crystal	system	method	remark	result
initially bare monoclinic HfO2(-111), after adding 10.7 HF per nm²	one impact of a neutral 25 eV Ar atom, incident along the normal, on a line that passes 1.26 Å from H 0.3 Å below the top and 1.79 Å from F 0.2 Å below the top, slab at 0 K, depths below the host's highest atom, negative above it	r2SCAN molecular dynamics	the total energy wasn't well conserved; one trajectory, not a mean	kinetic energy of the slab (at 35.8 fs) 6.20 eV; kinetic energy of the slab (at 44.8 fs) 5.49 eV; kinetic energy of the slab (at 84.7 fs) 9.06 eV; kinetic energy of the slab (at 118.7 fs) 8.44 eV; kinetic energy of the slab (at 134.4 fs) 9.87 eV; kinetic energy of the slab (at 166.2 fs) 9.68 eV
amorphous SiO₂ with fluorine, reconstructed	one impact of a neutral 50 eV Ar atom, normal incidence, impact parameters 0.56 Å to F (1.4 Å deep) and 0.92 Å to Si (2.3 Å deep), slab at 0 K, depth measured from the topmost host atom, positive inward	r2SCAN molecular dynamics	one trajectory, not a mean; a learned potential made the glass	kinetic energy of the slab (at 29.5 fs) 26.01 eV; kinetic energy of the slab (at 41.8 fs) 29.73 eV; kinetic energy of the slab (at 70.1 fs) 15.92 eV; kinetic energy of the slab (at 119.4 fs) 14.44 eV; kinetic energy of the slab (at 189.5 fs) 11.36 eV; kinetic energy of the slab (at 251.9 fs) 11.40 eV